DFT results

Q: What does r2SCAN give for the (111) surface of TaOs3 (space group Pm-3m)?
A: The workfunction is 5.00 eV.

Q: What does r2SCAN give for TaNiPt$_{2}$(112) (space group I4/mmm) (spin-paired calculation)?
A: The workfunction is 5.07 eV.

Task: estimate the r2SCAN result for LaNi$_{4}$Si(201) (space group Cmmm) (spin-paired calculation).
Answer: workfunction 3.73 eV

Q: What does r2SCAN give for vanadium dioxide(001) (space group C2)?
A: The workfunction is 5.08 eV.
Experimentally, VO2 (P21/c) has a work function of 4.81 eV.

Task: estimate the r2SCAN result for ZrInSn(021) (space group Cmcm).
Answer: workfunction 4.02 eV

Q: What does r2SCAN give for CuCrZrSe$_{4}$(010) (space group Imma)?
A: The workfunction is 5.09 eV.

Q: What does r2SCAN give for MnFe$_{5}$(110) (space group P4/mmm)?
A: The workfunction is 4.61 eV.

Q: What does r2SCAN give for quaternary Heusler MnCoNiSn(110)?
A: The workfunction is 4.52 eV.